Computed values

1. H-terminated Si(100)-(2×1) (one H per dimer atom) after addition of 2.5 HCl per nm², recoil ejection of Cl from the surface, kick along the outward normal to the Cl atom, which has 1 Cl-Si bond to the surface and is outermost, 1.18 nm² cell at 0 K, one trajectory after a recoil of 4.792 eV: r2SCAN molecular dynamics gain in potential energy (at 10.2 fs) 0.51 eV, gain in potential energy (at 22.09 fs) 1.38 eV, gain in potential energy (at 35.26 fs) 2.09 eV, gain in potential energy (at 57.26 fs) 2.79 eV, gain in potential energy (at 118.86 fs) 3.38 eV, gain in potential energy (at 190.52 fs) 3.36 eV
2. graphite cut parallel to the (0001) plane, one impact of a neutral 14 eV Ar atom, incident at 60° from the normal, on a line that passes 1.42 Å from C at the top and 1.17 Å from C at the top, slab at 0 K, depths below the host's highest atom, negative above it: r2SCAN molecular dynamics (remark: one trajectory, not a mean) gain in potential energy (at 1.3 fs) -0.03 eV, gain in potential energy (at 9.2 fs) 0.01 eV, gain in potential energy (at 17.1 fs) 0.21 eV, gain in potential energy (at 25.1 fs) 0.68 eV, gain in potential energy (at 33.3 fs) 1.46 eV, gain in potential energy (at 42 fs) 2.70 eV
3. clean Al(100), recoil ejection of Al from the surface, kick 50° from the outward normal at a random open azimuth to the Al atom, which has 8 Al-Al bonds to the surface and is outermost, 1.27 nm² cell at 0 K, one trajectory after a recoil of 7.923 eV: r2SCAN molecular dynamics gain in potential energy (at 10.91 fs) 0.65 eV, gain in potential energy (at 21.13 fs) 1.10 eV, gain in potential energy (at 31.61 fs) 1.12 eV, gain in potential energy (at 42.28 fs) 1.55 eV, gain in potential energy (at 54.71 fs) 2.08 eV, gain in potential energy (at 66.2 fs) 2.48 eV
4. clean Pt(111), one impact of a neutral 4 eV Xe atom, incident at 45° from the normal, on a line that passes 1.53 Å from Pt at the top and 1.54 Å from Pt at the top, slab at 0 K, depths below the host's highest atom, negative above it: r2SCAN molecular dynamics (remark: one trajectory, not a mean) gain in potential energy (at 466.3 fs) 0.68 eV
5. α-cristobalite SiO2(101) with 4.9 Si-H per nm², recoil ejection of SiH from the surface, kick along the outward normal to the group SiH as a whole, which has 3 Si-O bonds to the surface and whose Si lies 1.35 Å below the highest atom, 1.63 nm² cell at 0 K, one trajectory after a recoil of 23.13 eV: r2SCAN molecular dynamics gain in potential energy (at 55.09 fs) 18.22 eV, gain in potential energy (at 69.96 fs) 18.59 eV, gain in potential energy (at 86.58 fs) 18.10 eV
6. bare Cu(111), one impact of a neutral 25 eV H atom, incident along the normal, on a line that passes 0.71 Å from Cu at the top and 1.90 Å from Cu at the top, slab at 0 K, depths below the host's highest atom, negative above it: r2SCAN molecular dynamics (remark: the total energy wasn't well conserved; one trajectory, not a mean; leaves out the loss to the electrons, which may be larger) gain in potential energy (at 0.1 fs) -0.10 eV, gain in potential energy (at 1 fs) -1.08 eV, gain in potential energy (at 1.9 fs) -2.16 eV, gain in potential energy (at 2.8 fs) -0.38 eV, gain in potential energy (at 3.8 fs) 6.46 eV, gain in potential energy (at 4.8 fs) -0.84 eV
7. clean W(100), one impact of a neutral 8 eV He atom, incident along the normal, on a line that passes 0.93 Å from W at the top and 1.44 Å from W 1.5 Å below the top, slab at 0 K, depths below the host's highest atom, negative above it: r2SCAN molecular dynamics (remark: one trajectory, not a mean) gain in potential energy (at 0.7 fs) 0.03 eV, gain in potential energy (at 4 fs) 0.10 eV, gain in potential energy (at 7.3 fs) 0.28 eV, gain in potential energy (at 10.7 fs) 1.07 eV, gain in potential energy (at 14.7 fs) 4.87 eV, gain in potential energy (at 15.4 fs) 4.49 eV
8. bare m-HfO2(-111) surface, one impact of a neutral 35 eV Ar atom, incident along the normal, aimed at a point 0.1 Å from the middle of the widest gap between the top atoms, on a line that passes 0.30 Å from O 2.0 Å below the top and 1.78 Å from Hf 1.5 Å below the top, slab at 0 K, depths below the host's highest atom, negative above it: r2SCAN molecular dynamics (remark: one trajectory, not a mean) gain in potential energy (at 28.9 fs) 17.42 eV, gain in potential energy (at 39.9 fs) 21.24 eV, gain in potential energy (at 83.1 fs) 21.47 eV, gain in potential energy (at 115.8 fs) 21.56 eV, gain in potential energy (at 130.3 fs) 18.72 eV, gain in potential energy (at 158.8 fs) 19.50 eV
9. clean Ge(100) (p(2×2), buckled dimers), one impact of a neutral 25 eV Ar atom, incident along the normal, on a line that passes 0.78 Å from Ge 3.0 Å below the top and 1.28 Å from Ge 4.4 Å below the top, slab at 0 K, depths below the host's highest atom, negative above it: r2SCAN molecular dynamics (remark: one trajectory, not a mean) gain in potential energy (at 39.1 fs) 12.82 eV, gain in potential energy (at 40.9 fs) 13.43 eV, gain in potential energy (at 58.5 fs) 9.54 eV, gain in potential energy (at 102.2 fs) 10.28 eV, gain in potential energy (at 138.3 fs) 12.35 eV, gain in potential energy (at 161.5 fs) 13.72 eV
10. MoS2 monolayer, one impact of a neutral 25 eV Ar atom, incident along the normal, aimed at a point 0.1 Å from the highest Mo atom, on a line that passes 1.77 Å from S at the top and 1.80 Å from S at the top, slab at 0 K, depths below the host's highest atom, negative above it: r2SCAN molecular dynamics (remark: one trajectory, not a mean) gain in potential energy (at 1.2 fs) -0.02 eV, gain in potential energy (at 7.1 fs) 0.16 eV, gain in potential energy (at 13.1 fs) 1.35 eV, gain in potential energy (at 19.4 fs) 5.79 eV, gain in potential energy (at 27 fs) 13.33 eV, gain in potential energy (at 38.4 fs) 17.53 eV
11. Si0.5Ge0.5(100)-(2×1), with one H on each dimer atom, then modified (added HCl: 4.9 per nm²), recoil ejection of Cl from the surface, kick along the outward normal to the Cl atom, which has 1 Cl-Si bond to the surface and is outermost, 1.22 nm² cell at 0 K, one trajectory after a recoil of 4.294 eV: r2SCAN molecular dynamics gain in potential energy (at 10.64 fs) 0.54 eV, gain in potential energy (at 23.37 fs) 1.37 eV, gain in potential energy (at 38.77 fs) 2.01 eV, gain in potential energy (at 80.57 fs) 2.70 eV, gain in potential energy (at 131.17 fs) 3.13 eV
12. rearranged NH2/NH-functionalized a-Si3N4 surface, one impact of a neutral 50 eV Ar atom, incident along the normal, on a line that passes 1.12 Å from N 4.2 Å below the top and 0.41 Å from Si 5.2 Å below the top, slab at 0 K, depths below the host's highest atom, negative above it: r2SCAN molecular dynamics (remark: one trajectory, not a mean; a learned potential made the glass) gain in potential energy (at 26.2 fs) 7.32 eV, gain in potential energy (at 31 fs) 13.92 eV, gain in potential energy (at 36.7 fs) 20.15 eV, gain in potential energy (at 59.3 fs) 28.00 eV, gain in potential energy (at 186.7 fs) 20.83 eV, gain in potential energy (at 312.6 fs) 11.75 eV
13. fluorinated monoclinic ZrO2(001), with 7.5 bridging F per nm², recoil ejection of O from the surface, kick along the outward normal to the O atom, which has 2 O-Zr bonds to the surface and lies 0.22 Å below the highest atom, 1.07 nm² cell at 0 K, one trajectory after a recoil of 10.43 eV: r2SCAN molecular dynamics gain in potential energy (at 65.07 fs) 9.28 eV